DFT results

Compound & Symmetry & Case & Theory & Result \\
\hline
C1 Ga1 Ta1 V1 & P-3m1, no. 164 & - & r2SCAN & states at the Fermi level per eV per atom of its element (Ta 5d) 0.55; states at the Fermi level per eV per atom of its element (V 3d) 1.11; states at the Fermi level per eV per atom of its element (Ga 4s) 0.005; states at the Fermi level per eV per atom of its element (Ga 4p) 0.14; states at the Fermi level per eV per atom of its element (C 2p) 0.062 \\
Li1 Nd1 O6 Ti2 & Pmc2$_{1}$, no. 26 & - & r2SCAN & elastic constant (C44) 48.2 GPa; elastic constant (C55) 88.4 GPa; elastic constant (C66) 88.9 GPa \\
B1 Nb1 Pt1 & Cmcm, no. 63 & - & r2SCAN & states at the Fermi level per eV per atom of its element (Nb 4d) 0.64; states at the Fermi level per eV per atom of its element (Pt 5d) 0.30; states at the Fermi level per eV per atom of its element (B 2p) 0.077 \\
Ba3 N1 Sn1 & P6$_{3}$/mmc, no. 194 & - & r²SCAN+rVV10 & field gradient Vzz (N) -0.78 ×10²¹ V/m²; field gradient's asymmetry (N) 0.00; quadrupole coupling size (N) 0.385 MHz; highest NQR line (N) 0.289 MHz \\
F9 K3 Sn1 Zn2 & P-3m1, no. 164 & 119Sn Mössbauer spectrum & r2SCAN & isomer shift against CaSnO3 or SnO2 (Sn) 4.42 mm/s; quadrupole splitting (Sn) 0.38 mm/s; field gradient Vzz (Sn) -4.61 ×10²¹ V/m²; field gradient's asymmetry (Sn) 0.00 \\
Ag1 Ca2 In3 & Pmm2, no. 25 & - & r2SCAN & electrons per atom (filled shells, Ag 4d) 9.8; band centre from the Fermi level (filled shells, Ag 4d) -4.99 eV; electrons per atom (filled shells, In 5s) 1.3; band centre from the Fermi level (filled shells, In 5s) -5.75 eV; electrons per atom (filled shells, In 5p) 2.7; band centre from the Fermi level (filled shells, In 5p) -2.28 eV \\
Ge1 N2 Sr1 & C2/c, no. 15 & - & r2SCAN & volume 14.1 Å³/atom \\
Al1 Cs1 K2 O3 & C2/m, no. 12 & - & r2SCAN & electrons per atom (filled shells, O 2p) 5.3; band centre from the valence band top (filled shells, O 2p) -1.27 eV \\
Cd2 Co3 O8 & P-1, no. 2 & - & r²SCAN+U & magnetisation 0.083 T \\
La2Pd3Si5 & Ibam & - & r2SCAN & interband ε2 (3 eV) 14; interband ε2 (5 eV) 8.4 \\
As3 Mg4 Na1 & R-3m, no. 166 & - & r2SCAN & hole mass (in the ab plane) 0.81 m_e; hole mass (along c) 3.5 m_e \\
Ag6 F14 Zn3 & P3, no. 143 & - & r2SCAN & net moment 0.00 μB/atom \\